First-principles data

We ran r²SCAN+SOC on Sb4Sc5Se [I4/m] and found that its D(E) averaged from about 0.4 eV below to about 0.4 eV above EF is 0.326 states/eV per atom.